Calculated properties

| Compound | Symmetry | Theory | Calculated E_g [eV] |
|---|---|---|---|
| SrAgTeF | P4/nmm | r2SCANh | 2.54 |